(010)-oriented ZrCoSi surface (space group Pnma, No. 62), slab thickness = 7.6 Å
functional: HSE
work function: 4.19 eV